In4AlAs5 (space group Imm2) / DFT-r2SCAN / directionally averaged hole effective mass (harmonic mean) 0.091 m_0
Mg2NbO3 (space group C2/m) / DFT-HSE06 / volume per atom 9.6 A^3/atom
CdZn3S2Se2 (space group R3m), same cell size and shape as MgZn3S2Se2 / DFT-r2SCAN / static dielectric constant 9.1
BaSr2As2 (space group P-3m1) / DFT-PBEsol (remark: doubtful: two programs disagree under PBEsol) / CBM effective mass 0.61 m_0
LiNbO3-type LiTaO3 / DFT-PBEsol / lowest zone-center optical phonon frequency (negative if imaginary) 138.5 cm⁻¹ / Tr(κ_L)/3 at 300 K 6.111 W/m-K / lattice thermal conductivity κ_⊥ (normal to c) at 300 K 5.357 W/m-K / orientation-averaged phonon thermal conductivity at 300 K for isotopically pure material 6.122 W/m-K [experimental value: thermal conductivity 4.4 W/(m K) (298 K), thermal conductivity 4.2 W/(m K) (single crystal)]
Cl (space group P2_1/c), pressurized to 3 GPa / r²SCAN+D3(BJ) / lowest zone-center optical phonon frequency (negative if imaginary) 96.01 cm⁻¹
SnPtS2SeTe (space group P1) / rVV10 / ΔH_f -0.35 eV/atom
Ti3N (space group P6_322) / DFT-HSE06 / volume per atom 13.6 A^3/atom
PbGeSi4 (space group Imm2) / PET-OMAD-S (machine-learned potential) / G_VRH 32.27 GPa / Hill Young's modulus E_H 83.42 GPa / Poisson's ratio (Voigt–Reuss–Hill average) 0.293 / isotropic aggregate V_P 4.849 km/s / shear sound speed (polycrystalline) 2.625 km/s / θ_D^el 305.9 K
Zn4InGaO7 (space group P63/mmc), +3% uniaxial strain along [1-100] / DFT-r2SCAN / elastic strain energy 4.873 meV atom⁻¹ / tension-positive uniaxial stress 4.513 GPa
Sc3Au2Rh (space group P4/mmm) / DFT (LDA) / density of states N(E) averaged over approximately E_F ± 0.2 eV 0.800 states/eV per atom
LaBiGa2O6 (space group Imm2) / DFT-r2SCAN / ΔH_f -2.29 eV/atom
CdZnGeSe4 (space group I-4) / DFT-PBEsol (remark: doubtful) / relative permittivity ε_r (electronic contribution, averaged over directions) 8.676 / directionally averaged long-wavelength refractive index 2.945
SrHOBr (space group P6_3mc), same cell size and shape as SrHOCl / DFT-r2SCAN (remark: without LO-TO splitting) / highest optical phonon frequency at Γ 3771 cm⁻¹
CsKWO2F4 (space group Cm), (001) plane strained biaxially by -1.5% / DFT-PBEsol (remark: without LO-TO splitting) / highest optical phonon frequency at Γ 857 cm⁻¹
Rb2SnBrI3 (space group Immm) / DFT-PBEsol / directionally averaged hole effective mass (harmonic mean) 0.106 m_0
scheelite-type CaMoO4 (space group I4_1/a), (110) plane strained biaxially by -0.5% / HSE06+BSE / lowest direct exciton binding energy 1.405 eV / lowest bright exciton energy 3.971 eV / real part of the complex refractive index at 589 nm with excitonic effects 2.082 [experimental value: unstrained CaMoO4 (powellite, I41/a): refractive index 1.97 (at 589 nm, anisotropic crystal)]
Zr4FeNi (space group I422) / WC / density of states N(E) averaged over approximately E_F ± 0.4 eV 1.153 states/eV per atom
Be5Ti (space group P6/mmm), on the lattice of Be5Zr / DFT-PBEsol / density of states N(E) averaged over approximately E_F ± 0.2 eV 0.348 states/eV per atom
MgMn2Hg2Te5 (space group Imm2) / DFT-r2SCAN (remark: not the ground state) / volume per atom 33.7 A^3/atom
FePbF6 (space group R-3) / DFT-PBEsol (remark: without LO-TO splitting) / highest optical phonon frequency at Γ 474 cm⁻¹
BaTa2Se6 (space group P-31m) / HSE12s / θ_D^el 141.6 K
Hf4O (space group Pm-3m) / MACE-MPA-0 (machine-learned potential) / volume per atom 18.0 A^3/atom
Cs3KAu2AsP (space group Pm) / PET-MAD-S 1.6 (machine-learned potential) / volume per atom 34.5 A^3/atom
CaZr2TeO8 (space group Cmmm), +3% equibiaxial strain in (001), other strain components zero / DFT-PBEsol / lowest zone-center optical phonon frequency (negative if imaginary) 87.63 cm⁻¹
Ca6SeTe2S3 (space group C2) / DFT-r2SCAN / directionally averaged hole effective mass (harmonic mean) 0.434 m_0 / highest zone-center phonon frequency of the computed cell 261.6 cm⁻¹ / mixing enthalpy with respect to C2/m Ca6SeTe5 and C2/m Ca6SeS5 48.61 meV atom⁻¹
Ti4NbCo (space group P4/mmm), shear strain of +2.25% between the [001] and [100] directions / DFT-PBEsol / density of states N(E) averaged over approximately E_F ± 0.2 eV 1.141 states/eV per atom / spin polarization near the Fermi level -0.36 % / elastic strain energy 1.331 meV atom⁻¹ / τ_shear 1.191 GPa
Na2InGaSe4 (space group I-4) / PET-OMAD-S (machine-learned potential) / G_VRH 6.39 GPa / Hill Young's modulus E_H 17.69 GPa / C11 53.29 GPa / C12 24.00 GPa / C13 24.56 GPa / C33 21.55 GPa
MgAl2Se4 (space group I-42m) / DFT-PBEsol / static dielectric constant 8.3
Zr2VCrGe2 (space group Immm) / DFT-r2SCAN (remark: doubtful: the cells may be in different spin or electronic states, so their differences needn't come from the stated change) / volume per atom 17.2 A^3/atom
BeTe (space group Fm-3m) / DFT (LDA) (remark: doubtful: it includes the strain energy of another functional's geometry) / energy relative to zinc blende 463.8 meV atom⁻¹
Ca2ZrGeN4 (space group P2/m), pressurized to 4 GPa / DFT (LDA) / volume per atom 11.7 A^3/atom